First-principles data

crystal & space group & functional & remark & magnetic moment [μB/atom] \\
\hline
TiWB$_3$ & Cmcm & r2SCAN meta-GGA & - & 0.00 \\
Fe$_6$P$_2$H & Fm$\bar{3}$m & r2SCAN meta-GGA & - & 1.89 \\
Zn$_5$Si$_2$O$_8$(O$_2$) & C222$_1$ & r2SCAN meta-GGA & - & 0.00 \\
Cd9O2S7 & P21 & r2SCAN+rVV10 & - & 0.00 \\
Al$_2$Si$_3$C$_4$O & P2$_1$ & r2SCAN+rVV10 & - & 0.00 \\
TaNiAl & Cmcm & r2SCAN meta-GGA & - & 0.20 \\
Te$_2$SeO$_7$ & Pmn2$_1$ & r2SCAN+rVV10 & - & 0.00 \\
TiV$_4$WB$_2$ & Amm2 & r2SCAN meta-GGA & the magnetic order is undecided & 0.00 \\
Sr$_3$Sc$_2$O$_6$ & I4/mmm & r2SCAN meta-GGA & - & 0.00 \\
Ca$_2$HfGeO$_6$ & Cmc2$_1$ & r2SCAN meta-GGA & - & 0.00 \\
Mn3Ni4Al & Im-3m & r2SCAN meta-GGA & - & 1.85 \\
Nb$_6$AuIn & P4/mmm & r2SCAN meta-GGA & - & 0.00 \\
Ta$_5$Ni$_4$P$_4$ & I4/m & r2SCAN meta-GGA & - & 0.00 \\
WC & R3m & r2SCAN meta-GGA & - & 0.00 \\
Ca3CdZrTi3O12 & P2, No. 3 & r2SCAN meta-GGA & - & 0.00 \\
Ru$_2$VGe & Fm$\bar{3}$m & r2SCAN meta-GGA & the magnetic order is undecided & 0.25 \\
DyZrP$_2$ & R$\bar{3}$m & r2SCAN meta-GGA & 4f moments left out & 0.00 \\
Be$_2$Ga$_5$Si$_2$BAs$_{10}$ & I$\bar{4}$ & r2SCAN meta-GGA & - & 0.00 \\
YPaC$_3$ & P4/mmm & r2SCAN meta-GGA & - & 0.00 \\
CrB-type HfAl & - & r2SCAN meta-GGA & - & 0.00 \\
Sc$_5$Cu$_2$Bi & P4/mmm & r2SCAN meta-GGA & - & 0.00 \\
Nb8CoSi3 & P4/mcc & r2SCAN meta-GGA & - & 0.00 \\
Er$_4$Ir$_7$Ga$_6$ & Im$\bar{3}$m & r2SCAN meta-GGA & 4f moments left out & 0.00 \\
LaBN$_2$ & R$\bar{3}$c & r2SCAN meta-GGA & - & 0.00 \\